Computed values

L12 HfPt₃ (No. 221), biaxial ε∥ = -0.75%, (001) plane / LDA (remark: without LO-TO splitting) / highest Γ-point phonon frequency: 179 cm-1